DFT results

| formula | symmetry | theory | remark | magnetic moment [μB/atom] |
|---|---|---|---|---|
| cubic HfFe4Pd | #216 | HSE06 | - | 1.7 |
| BaFe4InO7 | F-43m | PBEsol | not the ground state | 1.3 |